SrNiAl2O6 (P-31m), temperature: 300; r2SCAN+U; r2SCAN Boltzmann-transport lattice thermal conductivity κl along the best-conducting direction at 300 K 28.90 W/mK; lattice thermal conductivity along the least conductive direction at 300 K (r2SCAN) 12.64 W/mK; lattice thermal conductivity anisotropy κ_max/κ_min at 300 K (r2SCAN) 2.3; directionally averaged lattice thermal conductivity κl at 300 K for a monoisotopic composition (Peierls–Boltzmann equation, r2SCAN) 23.93 W/mK; r2SCAN BTE mode-averaged phonon linewidth normalized by frequency at 300 K 0.6 %; cutoff MFP giving half of the total lattice thermal conductivity at 300 K by the BTE with the r2SCAN meta-GGA 30.9 nm
LuGaF6 (R-3, #148); HSE06; calculated Eg 8.97 eV
HfBF (P-3m1, #164), wavelength: 633, thickness: 10; PBEsol; lowest plasma energy Ep over electric-field directions 0.03 eV; reflectance at 633 nm 41 %; plasmonic figure of merit −ε′/ε″ at 633 nm 0.00; L* colour parameter 61; CIE a* 14; b* value -6
Ba2LaCl7 (C2/c, #15); r2SCAN+rVV10; density 4.03 g/cm³; decomposition energy (negative if stable) 28 meV per atom; cohesive energy (E_coh) 4.73 eV per atom